1. Ru1 S1 Sb1 [P2<sub>1</sub>/c]: PET-OMAD-S (machine-learned potential) atomic volume 18 Å³ per atom
2. Fe1 Mn2 Zn1 [P4/mmm]: BEEF-vdW lowest q = 0 optical phonon frequency ν<sub>opt</sub> (minus sign if imaginary) 125.7 cm⁻¹
3. Au1 Ca2 [Cmce]: TPSS electronic density of states near the Fermi level (within about 0.2 eV) 0.784 states/eV per atom
4. Co7 Rh1 [Fm-3m]: GGA-PBEsol calculated band gap E<sub>g</sub> 0.0 eV
5. Nb2Zn [I4/mcm]: PET-OMat-S (machine-learned potential) formation energy from the elements 0.0 eV/atom
6. Mo1 Ta2 Zn1 [P4/mmm]: HSE (remark: without LO-TO splitting) highest optical phonon frequency at Γ 242 cm⁻¹
7. La2 O6 Sc1 Y1 [P1]: DFT-LDA (remark: doubtful: it includes the strain energy of another functional's geometry) formation energy from the elements -3.8 eV/atom
8. Ag1 Ca1 Si2 Zn1 [I-4m2]: GGA-PBEsol atomic volume 18 Å³ per atom
9. Ba1 In1 Pt1 Zn1 [Cm]: r2SCAN+SOC atomic volume 27 Å³ per atom
10. Pb5Se3Te2 [Immm]: r²SCAN lattice parameter along the a axis 4.465 angstrom, lattice parameter b 6.341 angstrom, cell length c 22.35 angstrom, crystal density 8.020 g/cm3, ⟨d<sub>NN</sub>⟩ 3.117 angstrom, minimum first-shell distance around Se 3.070 angstrom
11. K2 Li2 O4 Pt1 [C2/m], +0.5% uniaxial strain along [001]: MACE-MPA-0 (machine-learned potential) E<sub>strain</sub> 0.074 meV per atom, axial stress under uniaxial loading (tensile positive) 0.373 GPa
12. A15 vanadium-gallium, +3% biaxial strain in the (001) plane: optPBE-vdW (remark: without LO-TO splitting) highest optical phonon frequency at Γ 256 cm⁻¹